| Compound | Symmetry | System | Method | Formation energy from the elements [eV/atom] |
|---|---|---|---|---|
| Pd8Pt7SnF48 | R-3 | - | r²SCAN0 | -1.76 |
| Pb7CdSn8Te16 | Cm | no spin | HSEsol | -0.35 |